Al_{In} in bixbyite In2O3 (charge +1, spin 1/2, on the In site with 6 O at a mean 2.19 Å, about C2 symmetry, nucleus: In with 6 O at 2.12 to 2.24 Å, 5.1 Å from the atom with the most spin, mean of 2 alike) was studied in r²SCAN on HSE06 geometries (remark: the isotropic part lacks core polarization), where its ¹¹⁵In isotropic hyperfine constant equals -9.12 MHz and its ¹¹⁵In dipolar hyperfine coupling T (A∥ = A_iso + 2T) equals 0.44 MHz.

Within DD-PBE0 on HSE06 geometries, O_{i} in Ga1 In1 O4 Zn1 (space group P2/m) (Ga and Zn ordered in rows, charge +1, spin 1/2, about Cs symmetry, nucleus: In with 6 O at 2.14 to 2.26 Å, 5.71 Å from the atom with the most spin, mean of 2 alike) (remark: the state is in doubt; the isotropic part lacks core polarization) is found to have a ¹¹⁵In isotropic hyperfine constant of -7.79 MHz and a ¹¹⁵In dipolar hyperfine coupling T (A∥ = A_iso + 2T) of 0.52 MHz.